HSE predicts that Sc2TeSe (P6_3/mmc) has a theoretical band gap of 0.00 eV.